DFT results

With r²SCAN+rVV10, we obtain for Ag2CdSSnTe3(11-1) surface (space group Cm, no. 8) (Ag-terminated, with Te beneath, from the bulk band edges) an electron affinity χ of 5.22 eV.
With r²SCAN with HSE06 band edges, we obtain for interstitial Ta in 4H-SiC (space group P63mc) (in the growth that favours it most) a formation energy for EF in the middle of the band gap of 10.61 eV.
With r²SCAN with HSE06 band edges, we obtain for Li_i in t-zirconia (remark: further charges may be stable) a zero-phonon line (ZPL) for hole capture at q = 0 of 5.48 eV, an E_rel (h⁺ capture at q = 0) of 0.86 eV, an average phonon energy ⟨ħω⟩ for hole trapping at a defect of charge 0 of 70 meV, a S (Huang–Rhys, lower bound) for h⁺ capture at q = 0 of 12.4, a classical barrier ΔEb for non-radiative hole capture in the 0 charge state of 6.18 eV and an Eem (radiative h⁺ capture, initial charge 0) of 4.61 eV.
Calculations on Ga4Sr(101) surface (space group I4/mmm, no. 139) (Sr-terminated, with Ga beneath) with DFT (r2SCAN) yield a work function Φ of 2.25 eV.
With r²SCAN with HSE06 band edges, we obtain for In_Se in chalcopyrite copper indium diselenide (space group I-42d, no. 122) a charge-state transition level (+/0) referenced to the VBM of 0.75 eV and a charge-state transition level (+/0) under the CBM of 0.01 eV.
With r²SCAN with HSE06 band edges, we obtain for Ba_K in AsCu4KS4 (space group P21, no. 4) (Δμ at the growth limit of lowest defect ΔHf) (remark: further charges may be stable) a formation energy for EF in the middle of the band gap of 0.70 eV.
Calculations on Vac_Te in CdHg2Te3 (space group Cc, no. 9) (under growth conditions most conducive to the defect, on the 4a site at (0.37, 0.42, 0.12)) with r²SCAN+rVV10 with HSE06 band edges (remark: further charges may be stable) yield a formation energy for EF in the middle of the band gap of 1.18 eV.
Calculations on O on As's site in Ba3(BO3)As (space group P63/mmc) with r²SCAN with HSE06 band edges yield a number of unpaired spins in charge state +1 of 0.00, a number of unpaired spins in charge state 0 of 1 and a number of unpaired spins in charge state -1 of 0.00.
With r²SCAN+rVV10 with HSE06 band edges, we obtain for Vac_Mg in ordered Mg0.5Cd0.5Se (space group P-4m2, no. 115) a ZPL position for electron capture by a center of charge -1 of 0.95 eV, a reorganization energy for electron capture by the q = -1 defect of 0.55 eV, a mean phonon energy ħω for electron capture at q = -1 of 19 meV, a lower limit of the Huang-Rhys parameter for electron capture at q = -1 of 28.6 and a classical barrier height Eb for radiationless electron capture at defect charge -1 of 0.07 eV.
With r²SCAN+rVV10, we obtain for tantalum diselenide (space group R-3m, no. 166) a monolayer thickness between outermost atomic centers of 3.26 angstrom, a monolayer strain on release from the crystal of 0.3 %, a centre-to-centre layer separation in the crystal of 6.44 angstrom and a min. interlayer contact length of 3.75 angstrom.
Calculations on the (Vac_O–La_Hf) defect complex in zircon-type hafnium silicate with hybrid DFT (HSE06) yield an association energy for La_Hf^0 + Vac_O^2+ → (La_Hf-Vac_O)^2+ (positive = bound) of 0.97 eV, an association energy for La_Hf^- + Vac_O^2+ → (La_Hf-Vac_O)^+ (positive = bound) of 1.35 eV, an association energy for La_Hf^- + Vac_O^0 → (La_Hf-Vac_O)^- (positive = bound) of 0.64 eV, an association energy for La_Hf^- + Vac_O^- → (La_Hf-Vac_O)^2- (positive = bound) of 0.44 eV and an association energy for La_Hf^- + Vac_O^2- → (La_Hf-Vac_O)^3- (positive = bound) of -0.49 eV.
Calculations on orthorhombic calcium stannate(100) surface (terminated by 2 O, with Ca beneath) with DFT (r2SCAN) yield an E − E_VBM of occupied surface states of 0.75 eV, an energy of the lowest unoccupied surface state below the CBM of 0.27 eV and an isotropic part of the surface stress tensor (positive for tension) of 0.5 N/m.